DFT results

* wurtzite AlN (P63mc), B on Al's site next to a vacancy of Al, charge -2, spin 1/2, about C1 symmetry: PBEsol on HSE06 geometries spin population summed over all Al atoms 0.03 electrons, spin population summed over all B atoms -0.01 electrons, spin population summed over all N atoms 0.98 electrons
* alpha-alumina (R-3c), (V_O + Ge_Al) complex, defect charge -2, electron spin 1/2, point symmetry ~C1: DD-PBE0 on HSE06 geometries spin population summed over all Al atoms 0.16 electrons, spin population summed over all Ge atoms 0.52 electrons, spin population summed over all O atoms 0.32 electrons
* sinoite (disilicon dinitride oxide), Al_Si center, q = +1, S = 1, approximate C1 symmetry: HSE06 spin population summed over all Al atoms -0.01 electrons, spin population summed over all N atoms 1.87 electrons, spin population summed over all O atoms 0.15 electrons, spin population summed over all Si atoms -0.01 electrons
* monoclinic hafnium oxide (P21/c), (H_i + Al_Hf) complex, defect charge +1, electron spin 1/2, point symmetry ~C1: HSE06 (remark: a lower, rearranged state exists) spin population summed over all Al atoms 0.00 electrons, spin population summed over all H atoms 0.00 electrons, spin population summed over all Hf atoms -0.03 electrons, spin population summed over all O atoms 1.03 electrons
* low quartz (silica), Al_Si center, q = +1, S = 1, approximate C2 symmetry: r²SCAN on HSE06 geometries (remark: HSE06, which gave the structure, may spread the hole too far) spin population summed over all Al atoms -0.02 electrons, spin population summed over all O atoms 2.07 electrons, spin population summed over all Si atoms -0.05 electrons